Calculated properties

crystal & symmetry & theory & remark & formation energy [eV/atom] \\
\hline
Cd2 Hg1 S2 Te1 & P3m1 & PET-OMat-S (machine-learned potential) & - & -0.39 \\
Co1 Ga1 Ni2 & F$\bar{4}$3m & MS2 & doubtful: it includes the strain energy of another functional's geometry & -0.26 \\
Ag3 Cu2 & C2/m & HSE06 & doubtful: it relaxed to a cell whose proportions differ from the given one's by over 8% & 0.08 \\
ordered YZn$_{2}$Al$_{1.5}$Ga$_{0.5}$ & C222 & PBEsol & - & -0.44 \\